{"compound": "HgBeTe2", "space_group": "Pmc21", "method": "r²SCAN and r²SCAN+rVV10", "remark": "signs depend on the cell's orientation", "electronic EO coefficient r33^el [pm/V]": -5.11, "electronic EO coefficient r23^el [pm/V]": 2.59, "electronic EO coefficient r51^el [pm/V]": 1.91, "electronic EO coefficient r42^el [pm/V]": 2.62, "electronic EO coefficient r13^el [pm/V]": 2.03}
{"compound": "Ca₃ZnO₄", "space_group": "Pmn2₁", "method": "r2SCAN meta-GGA", "remark": "signs depend on the cell's orientation", "electronic EO coefficient r33^el [pm/V]": -1.09, "electronic EO coefficient r13^el [pm/V]": -0.02, "electronic EO coefficient r23^el [pm/V]": -0.03, "electronic EO coefficient r42^el [pm/V]": -0.03, "electronic EO coefficient r51^el [pm/V]": -0.02}